Simulation summary

SrTiGeO5 (C2/c) was studied in DFT (PBE), where its formation enthalpy equals -2.60 eV atom⁻¹.
Within r2SCAN+rVV10, Rb3AsTe4 (I-43m) is found to have a formation enthalpy of -0.74 eV atom⁻¹.